Computed values

We ran PBEsol on Cs₂FI (No. 127) and found that its volume is 39.2 Å³ per atom.